α-cristobalite SiO2(101) with 4.9 single silanols per nm², band of the symmetric Ga-C stretch of CH3 bonded to Ga (mixed with the Ga-O stretch of O bonded to Ga and Si; motion of the slab's own bonds; 2 modes per cell) at the reacting site after the step O-H* + GaMe3 → O-GaMe2* + CH4, 1.6 nm² cell | rev-vdW-DF2 (remark: the product may have lower forms) | average bond length for the stretching mode 1.956 Å